| crystal | symmetry | system | method | remark | result |
|---|---|---|---|---|---|
| α-cristobalite SiO2(101) surface with 4.9 OCH3 groups per nm² | - | C atom (in CH3; bonded to 3 H, and to C of the surface) of reacted AlMe2Cl (split into CH3AlCl (on O) and C2H6 (with CH3 from the slab, with no bond to the surface)), surface concentration Γ = 0.61 nm⁻² | r²SCAN ΔSCF on r²SCAN+rVV10 geometries | not checked against measurements; other products may be lower | C 1s CLS (reference: C bonded to 3 H and Al in AlMe2Cl gas) -0.90 eV; initial-state C 1s CLS vs. C bonded to 3 H and Al in gas-phase AlMe2Cl -0.57 eV; final-state (screening) contribution to the C 1s core-level shift relative to C bonded to 3 H and Al in gaseous AlMe2Cl -0.33 eV |
| H-terminated Si0.5Ge0.5(100)-(2×1) (one H per dimer atom) | - | C atom (in CH3Zn; bonded to 3 H and Zn) of reacted ZnMe2 (split into CH3Zn (on Ge) and CH3 (on Si)), surface concentration Γ = 0.82 nm⁻² | r²SCAN ΔSCF on r²SCAN+rVV10 geometries | not checked against measurements; one random arrangement of the alloy; other products may be lower; a charge-transfer final state, so the main line may lie higher | core-level C 1s binding-energy shift (relative to C bonded to 3 H and Zn in gaseous ZnMe2) -1.00 eV; final-state (screening) part of the C 1s shift (relative to C bonded to 3 H and Zn in gaseous ZnMe2) -1.61 eV |
| NH-terminated TiN(111) (1 ML of NH on the sites of the next N layer) | - | C atom (in C4H10AlO; bonded to 3 H and C; one of 2 alike) of the adsorbed product of the step N-H* + AlMe2(OiPr) → N-AlMe(OiPr)* + CH4, surface concentration Γ = 1.08 nm⁻² | PBEsol ΔSCF on r²SCAN+rVV10 geometries | not checked against measurements; an idealized termination; the product may have lower forms; the hole is probably overscreened in this small cell | core-level C 1s binding-energy shift (relative to C bonded to 3 H and C in gaseous AlMe2(OiPr), after adding the adsorbate-free surface's work function) -1.89 eV |
| clean Ru(0001) | - | C atom (in C5H4; bonded to 2 C, and to 3 Ru of the surface) of the adsorbed product of the step C5H5* → C5H4* + H* (earlier: Cp is adsorbed alone), surface concentration Γ = 0.99 nm⁻² | PBEsol ΔSCF on r²SCAN+rVV10 geometries | not checked against measurements; the product may have lower forms | core-level C 1s binding-energy shift (relative to C bonded to H and 2 C in gaseous CpH, C-C 1.35 to 1.46 Å, after adding the adsorbate-free surface's work function) -1.25 eV |
| bare Cu(111) | - | C atom (in C11H10Co2O5; bonded to O and Co) of the adsorbed product of the step CCTBA → CO* + C11H10Co2O5* (CCTBA dissociates at its Co-C bond), coverage 1.14 per nm² | PBEsol ΔSCF on r²SCAN+rVV10 geometries | not checked against measurements; the product may have lower forms | core-level C 1s binding-energy shift (relative to C bonded to O and Co in gaseous CCTBA, a mean over 6 such atoms, after adding the adsorbate-free surface's work function) -1.75 eV |
| clean Pt(111) | - | C atom (bonded to 3 H and C; C-C 1.51 Å) of intact adsorbed acetylacetone (enol), surface concentration Γ = 0.94 nm⁻² | r²SCAN ΔSCF on r²SCAN+rVV10 geometries | not checked against measurements | core-level C 1s binding-energy shift (relative to C bonded to 3 H and C in gaseous Hacac, 1.50 Å from its heavy neighbour, after adding the adsorbate-free surface's work function) -1.04 eV; initial-state part of the C 1s shift (relative to C bonded to 3 H and C in gaseous Hacac, 1.50 Å from its heavy neighbour, after adding the adsorbate-free surface's work function) 1.15 eV; final-state (screening) part of the C 1s shift (relative to C bonded to 3 H and C in gaseous Hacac, 1.50 Å from its heavy neighbour, after adding the adsorbate-free surface's work function) -2.19 eV |
| clean W(110) | - | C atom (bonded to H and 2 C, and to 2 W of the surface) of intact adsorbed Ru(EtCp)2, surface concentration Γ = 0.88 nm⁻² | RPBE ΔSCF on r²SCAN+rVV10 geometries | not checked against measurements; partly dissociated, with a bond stretched by over 18% | C 1s core-level shift (CLS), vacuum-aligned by adding the adsorbate-free surface's work function, referenced to C bonded to H, 2 C and Ru in an isolated Ru(EtCp)2 molecule (heavy-neighbour distances 1.43, 1.43 and 2.18 Å) -0.63 eV |
| hydroxylated (-111) face of monoclinic-phase HfO2 bearing 2.3 terminal and 2.3 bridging OH groups per square nanometer | - | C atom (in C11H19O2; bonded to O and 2 C; one of 2 alike) of reacted 2,2,6,6-tetramethyl-3,5-heptanedione (enol) (split into C11H19O2 (on Hf) and H (on O)), surface concentration Γ = 0.57 nm⁻² | HSE06 ΔSCF on r²SCAN+rVV10 geometries | not checked against measurements; other products may be lower | core-level C 1s binding-energy shift (relative to C bonded to O and 2 C in gaseous Hthd, a mean over 2 such atoms) -0.34 eV |
| clean Co(0001) | - | C atom (in C2H5N; bonded to 3 H and N) of the adsorbed product of the step NMe2* → MeN=CH2* + H* (earlier: NMe2 is adsorbed alone), surface concentration Γ = 1.19 nm⁻² | PBEsol ΔSCF on r²SCAN+rVV10 geometries | not checked against measurements; the product may have lower forms | core-level C 1s binding-energy shift (relative to C bonded to 3 H and N in gaseous HNMe2, after adding the adsorbate-free surface's work function) -0.93 eV |
| clean Ti(0001) | - | C atom (in C3H7Si; bonded to 2 H and Si, and to 3 Ti of the surface; one of 2 alike) of reacted SiMe3Cl (split into C3H7Si (on Ti), 2 × H (on Ti) and Cl (on Ti)), surface concentration Γ = 0.84 nm⁻² | RPBE ΔSCF on r²SCAN+rVV10 geometries | not checked against measurements; other products may be lower | work-function-corrected C 1s BE shift (adsorbate-free surface Φ added) relative to C bonded to 3 H and Si in gas-phase TMSCl -2.19 eV |
| clean NiSi(010) slab (Miller indices referred to the Pnma cell with b shortest) | - | C atom (bonded to N and 3 C) of intact adsorbed tBuNH2, surface concentration Γ = 0.89 nm⁻² | RPBE ΔSCF on r²SCAN+rVV10 geometries | not checked against measurements; the thin slab distorts; the surface is metastable, as it has a lower form; the hole is probably overscreened in this small cell | core-level C 1s binding-energy shift (relative to C bonded to N and 3 C in gaseous tBuNH2, after adding the adsorbate-free surface's work function) 0.12 eV |
| bare, unpassivated (110) In0.5Ga0.5As | - | C atom (bonded to 3 H and C) of intact adsorbed EtSH, surface concentration Γ = 0.69 nm⁻² | PBEsol ΔSCF on r²SCAN+rVV10 geometries | not checked against measurements; the alloy is an ordered stand-in | C 1s binding energy shift relative to C bonded to 3 H and C in gas-phase ethanethiol -0.77 eV |
| fluorinated ZnO(10-10) surface of wurtzite, 11.9 F per nm² | - | C atom (in C5H7O2; bonded to 3 H and C; one of 2 alike) of reacted acetylacetone (enol) (split into C5H7O2 (on Zn) and H (on O)), surface concentration Γ = 0.75 nm⁻² | PBEsol ΔSCF on r²SCAN+rVV10 geometries | not checked against measurements; the surface is metastable, as it has a lower form; other products may be lower | core-level C 1s binding-energy shift relative to C bonded to 3 H and C in gaseous Hacac, a mean over 2 such atoms -0.27 eV |
| clean hexagonal La2O3(0001) | - | C atom (bonded to 3 H and N; one of 8 alike) of intact adsorbed Hf(NMe2)4, surface concentration Γ = 0.83 nm⁻² | r²SCAN ΔSCF on r²SCAN+rVV10 geometries | not checked against measurements; a little less sure, as it converged slowly | C 1s binding-energy shift relative to gas-phase Hf(NMe2)4 (C bonded to 3 H and N), averaged over 8 atoms of this kind -0.84 eV; C 1s core-level shift, final-state (screening) term, referenced to the average over 8 C bound to 3 H and N in gaseous TDMAH -1.07 eV |
| hydroxylated α-Al2O3(0001) termination with 15.3 μ-OH/nm² | - | C atom (in C4H10AlO4; bonded to 3 H and C; one of 2 alike) of the adsorbed product of the step O-AlMe(OiPr)* + O3 → O-AlMe(OCMe2-OOOH)* (earlier: AlMe2(OiPr) monomer binds at O-H and loses Me as CH4), surface concentration Γ = 0.73 nm⁻² | PBEsol ΔSCF on r²SCAN+rVV10 geometries | not checked against measurements; the product may have lower forms | C 1s core-level shift with respect to C bound to 3 H and one C in gas-phase dimethylaluminum isopropoxide (DMAI) -1.27 eV |
| clean diamond(100) in the symmetric-dimer (2×1) structure | - | C atom (in C2H3O2; bonded to 3 H and C) of reacted acetic acid (split into C2H3O2 (on C) and H (on C)), surface concentration Γ = 0.99 nm⁻² | r²SCAN ΔSCF on r²SCAN+rVV10 geometries | not checked against measurements; other products may be lower | C 1s CLS vs. the C site with 3 H and one C as bonded neighbors in gas-phase AcOH -1.22 eV; initial-state C 1s binding energy shift with respect to C bound to 3 H and another C in gaseous AcOH 0.30 eV; core-hole screening contribution to the C 1s binding energy shift with respect to C bound to 3 H and another C in gaseous AcOH -1.52 eV |
| clean Ir(111) | - | C atom (in C10H9Co2O4; bonded to O and Co, and to Ir of the surface; one of 2 alike) of reacted dicobalt hexacarbonyl tert-butylacetylene (split into C10H9Co2O4 (on Ir), 2 × CO (on Ir) and H (on Ir)), surface concentration Γ = 0.63 nm⁻² | PBEsol ΔSCF on r²SCAN+rVV10 geometries | not checked against measurements; other products may be lower | core-level C 1s binding-energy shift (relative to C bonded to O and Co in gaseous CCTBA, a mean over 6 such atoms, after adding the adsorbate-free surface's work function) -1.90 eV |
| nitrided SiO2 on the 4H-SiC{0001} faces | - | C atom (bonded to 1 H at 1.09 Å and 3 Si at 1.98 to 2.02 Å; 4.5 Å from the defect's centre; 0.5 Å into the amorphous SiO2 from the interface at the Si face (0001) of 4H-SiC) at an O vacancy with added 2 H (charge 0; 1.3 Å into the amorphous SiO2 from the interface at the Si face (0001) of 4H-SiC) in a stack | r²SCAN ΔSCF on HSE06 geometries | atoms' shifts narrowly missed their lab check; one small model of the interface | change in the same atom's C 1s binding energy on introducing the defect 0.01 eV |
| bare Si(100), with buckled dimers (p(2×2)) | - | C atom (bonded to 2 H, N and C; C-N 1.50 Å, C-C 1.52 Å; one of 2 alike) of intact adsorbed Hf(NEtMe)4, coverage 0.42 per nm² | PBEsol ΔSCF on r²SCAN+rVV10 geometries | not checked against measurements | C 1s XPS peak shift in binding energy, referenced to C with bonds to 2 H, N and C in Hf(NEtMe)4 vapour -0.03 eV |
| 4H-carborundum | P63mc, No. 186 | nitrogen–germanium defect pair (N_C–Ge_Si), 4H polytype, charge +1, on the Si site with 4 C at 1.89 to 1.90 Å and the C site with 4 Si at 1.88 to 1.90 Å, atom: C with 3 Si at 1.88 to 1.90 Å and 1 Ge at 1.93 Å, 1.9 Å from the defect | PBEsol ΔSCF on r²SCAN geometries | such values missed their lab check | C 1s BE shift referenced to the same crystallographic site in the pristine host 0.58 eV; C 1s binding energy minus its site-averaged value in the defect-free lattice 0.60 eV |
| bixbyite (Ia-3) In2O3 with a hydroxylated (111) face carrying bridging OH at an areal density of 3.4 nm⁻² | - | C atom (in C9H17N2Zr; bonded to H, 2 C and Zr; one of 5 alike) of the adsorbed product of the step O-H* + ZrCp(NMe2)3 → O-Zr(C5H5)(NMe2)2* + HNMe2, surface concentration Γ = 0.56 nm⁻² | HSE06 ΔSCF on r²SCAN+rVV10 geometries | not checked against measurements; the product may have lower forms | ΔEB(C 1s) relative to C(H, 2 C, Zr) in gaseous ZrCp(NMe2)3 -0.32 eV |
| hydroxylated m-ZrO2(-111) slab with 4.5 bridge-bonded OH per nm² of surface | - | C atom (bonded to 2 H, C and Al, and to Zr of the surface) of intact adsorbed AlEt3, surface concentration Γ = 0.75 nm⁻² | HSE06 ΔSCF on r²SCAN+rVV10 geometries | not checked against measurements; a bond of the surface opens | XPS chemical shift of C 1s with respect to C bound to 2 H, C and Al in gaseous triethylaluminium -1.20 eV |
| F-covered AlN(0001) (3 F per 4 topmost Al) | - | C atom (in C2H5Zn; bonded to 3 H and C) of reacted ZnEt2 (split into C2H5Zn (on F) and C2H5 (on Al)), surface concentration Γ = 1.00 nm⁻² | PBEsol ΔSCF on r²SCAN+rVV10 geometries | not checked against measurements; the slab has an unscreened polarization field; other products may be lower | C 1s XPS binding-energy shift relative to C bonded to 3 H and C in gaseous diethylzinc (DEZ) -0.86 eV |
| fluorinated anatase TiO2(101), with 5.2 terminal F and 5.2 bridging F per nm² | - | C atom (bonded to 3 H and C) of intact adsorbed acetic acid, coverage 0.86 per nm² | HSE06 ΔSCF on r²SCAN+rVV10 geometries | not checked against measurements | C 1s CLS vs. the C site with 3 H and one C as bonded neighbors in gas-phase AcOH 0.23 eV |